{"formula": "amorphous InGaZnO4 with a low mass density of 5.53 g cm⁻³", "case": "O atom (bonded to 2 Ga and 1 Zn; 2.88 Å from the defect) at an O vacancy holding one H (charge +1; as H on metal; the missing O was bonded to 1 Ga and 2 Zn; nearest metals Zn at 2.1 Å, Ga at 2.2 Å, Zn at 2.5 Å, Zn at 3.3 Å and Ga at 3.8 Å)", "xc": "r2SCAN", "remark": "not checked against measurements; a learned potential made the glass; includes a lasting rearrangement of the glass; without the cell's charged background, about 0.2 eV higher per unit of positive charge; with the core hole its sign may differ", "initial-state O 1s binding-energy shift (relative to its element's mean in the defect-free film) [eV]": -0.37, "initial-state O 1s binding-energy shift (relative to the same atom without the defect) [eV]": -0.11}